Simulation summary

Formula, Case, Method, Remark, ¹⁷O quadrupolar coupling constant C_Q [MHz]
a-InGaZnO4 cooled at a rate of 3 × 10¹² K/s, "O atom (bonded to 2 In and 2 Zn; 2.86 Å from the defect) at an O vacancy (charge 0; the missing O was bonded to 3 In and 1 Zn; nearest metals Zn at 1.7 Å, In at 1.8 Å, In at 2.6 Å, In at 3.1 Å and In at 3.3 Å)", HSE06 on r2SCAN geometries, such values missed their lab check; a learned potential made the glass, 2.77